Calculated properties

HSE06 (partly with r2SCAN force constants) + T-matrix and Boltzmann transport predicts that W on the In site (W$_\text{In}$) in InAs (charge +1, 2 unpaired electrons, no free-carrier scattering, 1e20 defects/cm³, 300 K, relaxation-time approximation) (remark: the same calculation in r2SCAN missed its lab check on dopants that give free carriers; the defect's scattering is probably a little low; leaves out scattering by the defect's spin or reorientation) has a ν at 50% cumulative κ$_L$ of 1.0 THz and a phonon mean-free-path threshold below which 50% of heat conduction occurs of 390 nm.